- F-terminated amorphous HfO<sub>2</sub> (6.7 F nm⁻²), surface Hf atom (bonded to 5 O and F, and to O of the adsorbate; 3.3 Å below the adsorbate-free surface's top heavy atom) beside intact adsorbed acetylacetone (enol), θ = 0.84 nm⁻²: HSE06 ΔSCF on r2SCAN+rVV10 geometries (remark: its lab check passed, but had no case like this; one small patch, and a learned potential made the glass; the surface is metastable, as it has a lower form; less sure for a transition metal in a compound) core-level Hf 4f7/2 binding-energy shift (relative to the substrate's own line) 0.71 eV